[DFT (r2SCAN)] H-type lanthanum disilicate, neutral lanthanum vacancy (site 2 of 4), 44-atom cell: calculated widest band gap in the vicinity of the Fermi level = 4.000 eV, calculated energy gap between occupied and unoccupied states = 0.239 eV